Computed values

Si (space group Fd-3m), in hydrostatic tension | r²SCAN | Si–Si distance for the most elongated neighbor pair under 0% average linear strain 2.356 Å | Si–Si distance for the most elongated neighbor pair under 0.8% average linear strain 2.374 Å | Si–Si distance for the most elongated neighbor pair under 2% average linear strain 2.403 Å | Si–Si distance for the most elongated neighbor pair under 4% average linear strain 2.450 Å | Si–Si distance for the most elongated neighbor pair under 6% average linear strain 2.497 Å | Si–Si distance for the most elongated neighbor pair under 8% average linear strain 2.544 Å
CoSi2 (space group Fm-3m), fluorite structure, uniaxial compression along [100], other stress components relaxed | r²SCAN | separation r(Si–Si) of the neighboring atoms pulled apart most under compression to 10% strain 2.759 Å | separation r(Si–Si) of the neighboring atoms pulled apart most under compression to 12% strain 2.780 Å